Within r²SCAN+rVV10, UO2I (Cmcm) is found to have an electron mass within layers of 14 m_e, an electron density of states mass of 11 m_e, an effective density of conduction states at 300 K of 8.7e+20 per cm³, a distance to the next conduction band of its spin of 0.06 eV, a hole mass of 2.1 m_e and a hole mass within layers of 1.4 m_e.
CdPb2O2At2 (C2/m) was studied in r²SCAN+rVV10, where its electron mass within layers equals 0.34 m_e, its electron density of states mass equals 0.88 m_e, its effective density of conduction states at 300 K equals 2.1e+19 per cm³, its distance to the next conduction band equals 0.47 eV, its hole mass equals 0.63 m_e and its hole mass within layers equals 0.48 m_e.
Within r²SCAN+U+rVV10, RbFe2SnBr8 (P1) is found to have an electron mass within layers of 15 m_e, an electron density of states mass of 13 m_e, an effective density of conduction states at 300 K of 1.1e+21 per cm³, a distance to the next conduction band of its spin of 0.01 eV, a hole mass of 6.4 m_e and a hole mass within layers of 4.4 m_e.
Within r²SCAN+rVV10, GaAlSe3 (Cmc21) is found to have an electron mass within layers of 0.31 m_e, an electron density of states mass of 0.80 m_e, an effective density of conduction states at 300 K of 1.8e+19 per cm³, a distance to the next conduction band of 0.41 eV, a hole mass of 1.1 m_e and a hole mass within layers of 1.6 m_e.